Computed values

[r2SCAN with HSE06 band edges] LaTa3O9 (space group #62), nitrogen replacing oxygen, Wyckoff position 8d at (0.03, 0.03, 0.16): zero-phonon energy for electron capture at a centre of charge 0 = 2.89 eV, lattice relaxation energy for electron capture by the 0 charge state = 1.17 eV, average phonon energy ⟨ħω⟩ for electron trapping at a defect of charge 0 = 56 meV, lower bound on the electron–phonon coupling strength (Huang–Rhys S) for electron capture at defect charge 0 = 20.9, classical energy barrier to non-radiative electron capture by the defect in charge state 0 = 0.63 eV, E_em (radiative e⁻ capture, initial charge 0) = 1.72 eV
[r2SCAN with HSE06 band edges] ZrNiSn half-Heusler, tin vacancy (remark: further charges may be stable): unpaired-electron count n_unp at a net charge of +2 = 0.00, unpaired-electron count n_unp at a net charge of +1 = 1
[r2SCAN] SrB4O7 (space group #31), (110) facet, SrO-terminated, with O beneath: outward relaxation of surface Sr atoms relative to the slab center = -0.18 angstrom, outward relaxation of surface O atoms relative to the slab center = 0.03 angstrom
[r2SCAN with HSE06 band edges] alpha-MgSO4, scandium replacing magnesium, at the defect's most favorable μ limit: formation energy with the Fermi level at midgap = 1.43 eV